Simulation summary

formula & space group & theory & compression modulus [GPa] \\
\hline
SrSnAs2 & R-3m & r2SCAN & 57 \\
ordered Mg$_{0.25}$Zn$_{0.75}$Se & P-43m, No. 215 & r²SCAN+rVV10 & 63 \\
Ni$_3$Al$_2$Si$_3$ & P4/nmm, No. 129 & r2SCAN & 162 \\
KLiCuPO$_4$ & P3$_2$, No. 145 & r2SCAN & 59 \\
Ca$_4$Ir$_6$O$_{19}$ & I23, No. 197 & r2SCAN & 92 \\
Hf$_5$Pt$_2$Cu$_3$In$_3$Sn$_2$ & R3m, No. 160 & r²SCAN+rVV10 & 132 \\
MgCrO4 & C2/m & r2SCAN & 95 \\
Cs$_6$Pb$_5$InBr$_{18}$ & P-1, No. 2 & r²SCAN+rVV10 & 19 \\
Ti$_7$N$_8$ & P-43m, No. 215 & r2SCAN & 254 \\
Hf$_6$AgHg & Pm-3, No. 200 & r²SCAN+rVV10 & 123 \\
FeAsO3 & R-3 & r²SCAN+U & 35 \\
Al$_8$O$_7$Cl$_8$ & Pmm2, No. 25 & r²SCAN+rVV10 & 50 \\
CoNiSi$_2$ & P2$_1$/m, No. 11 & PBEsol & 196 \\
NdMo$_6$S$_8$ & R-3, No. 148 & r2SCAN & 92 \\
LuScAs$_2$ & I4$_1$/amd, No. 141 & r2SCAN & 88 \\
CaTe2O7 & Imma & r2SCAN & 119 \\
AcNiGe & I41md & r2SCAN & 85 \\
Cu$_3$W$_2$O$_8$ & P-1, No. 2 & r2SCAN & 90 \\
Ti$_{39}$N$_{41}$ & P-3m1, No. 164 & r2SCAN & 294 \\
MoGa$_6$Al$_7$Sb$_6$As$_7$S & R3, No. 146 & r²SCAN+rVV10 & 63 \\
Lu$_3$Mg$_2$GaGe$_2$O$_{12}$ & I4$_1$/a, No. 88 & r2SCAN & 158 \\
Li2Mo3S4 & P-1 & r2SCAN & 67 \\
double perovskite Ba$_2$InTaO$_6$ & - & r2SCAN & 160 \\
SrGa$_6$Al$_6$O$_{19}$ & P6$_3$mc, No. 186 & r2SCAN & 200 \\